Calculated properties

crystal; case; theory; isotropic ¹¹B hyperfine coupling constant [MHz]; axial part b of the boron-11 hyperfine tensor (where A∥ = a + 2b) [MHz]; ¹¹B nuclear quadrupole coupling eQV_zz/h [MHz]; net spin within the atom's Voronoi cell [electrons]
h-BN; V_B–C_B pair, at the measured lattice, charge -1, spin 1/2, about Cs symmetry, nucleus: B with 3 N at 1.38 to 1.47 Å, 2.86 Å from the atom with the most spin; DD-PBE0 on HSE06 geometries; -9.05; 3.24; 3.61; -0.005